{"compound": "Zr9YO20", "space_group": "No. 1", "method": "r2SCAN", "remark": "the magnetic order is undecided", "magnetic moment [μB per atom]": 0.0}
{"compound": "OsAc3", "space_group": "No. 182", "method": "r2SCAN", "magnetic moment [μB per atom]": 0.0}
{"compound": "GaHgF5", "space_group": "No. 15", "method": "r2SCAN", "magnetic moment [μB per atom]": 0.0}
{"compound": "V3TiC4", "space_group": "No. 166", "method": "r2SCAN", "magnetic moment [μB per atom]": 0.0}
{"compound": "CoFe4Ge2", "space_group": "No. 166", "method": "r2SCAN", "magnetic moment [μB per atom]": 1.6}
{"compound": "TiTaVO6", "space_group": "P42nm", "method": "r²SCAN+U", "magnetic moment [μB per atom]": 0.0}
{"compound": "Na2B14P2O5N14H2", "space_group": "No. 2", "method": "r²SCAN+rVV10", "magnetic moment [μB per atom]": 0.0}
{"compound": "TlTi2C", "space_group": "No. 166", "method": "r2SCAN", "magnetic moment [μB per atom]": 0.0}
{"compound": "YTb5N4", "space_group": "No. 164", "method": "PBEsol", "remark": "4f moments left out; the magnetic order is undecided", "magnetic moment [μB per atom]": 0.0}
{"compound": "LiB12", "space_group": "No. 166", "method": "r2SCAN", "magnetic moment [μB per atom]": 0.0}
{"compound": "Cd2BiBF4", "space_group": "No. 5", "method": "HSE06", "magnetic moment [μB per atom]": 0.0}
{"compound": "TaIrCsO6", "space_group": "No. 74", "method": "r2SCAN", "magnetic moment [μB per atom]": 0.0}
{"compound": "Ta2Ti2O9", "space_group": "No. 10", "method": "r2SCAN", "magnetic moment [μB per atom]": 0.0}
{"compound": "PtSi2As2", "space_group": "No. 14", "method": "r2SCAN", "magnetic moment [μB per atom]": 0.0}
{"compound": "PtIrHfLuSb2", "space_group": "No. 160", "method": "r²SCAN+rVV10", "magnetic moment [μB per atom]": 0.0}
{"compound": "Pt2NiCdO6", "space_group": "No. 65", "method": "r²SCAN+U", "magnetic moment [μB per atom]": 0.0}